gas-phase reaction [Bi(OMe)3]2 → 2 Bi(OMe)3
functional: ωB97M-V//PBE0-D3(BJ)
remark: not checked against measurements
dissociation enthalpy at 298 K: 85.5 kJ/mol
Gibbs energy of reaction at 298 K and 1 bar: 30 kJ/mol
Gibbs energy of reaction at 500 K and 1 bar: -11 kJ/mol
Gibbs energy of reaction at 700 K and 1 bar: -53 kJ/mol